bare W(110), reaction Ru(PhEt)(Et-chd) → C16H21Ru* + H* (by C-H scission; Ru(PhEt)(Et-chd) = (1-ethyl-1,4-cyclohexadiene)(ethylbenzene)ruthenium), 1.13 nm² cell | RPBE//r2SCAN+rVV10 (remark: not checked against measurements) | ΔE_rxn (separated reactants → adsorbed products) -1.67 eV
amorphous HfO2 film surface with an areal OH density of 6.7/nm², reaction [C5H7O2]* + Hf(OtBu)4 → OtBu* + [C5H7O2]Hf(OtBu)3* (Hf(OtBu)4 = tetrakis(tert-butoxo)hafnium) at a full inhibitor layer of acetylacetone (enol) (bound by Hacac + OH* → C5H7O2* + H2O; 3.3 per nm²), 1.19 nm² surface unit cell | rev-vdW-DF2//r2SCAN+rVV10 (remark: not checked against measurements; a product has no bond to the surface, and might desorb; one patch of a glass that a learned potential made) | ΔE_rxn (separated reactants → adsorbed products) -0.73 eV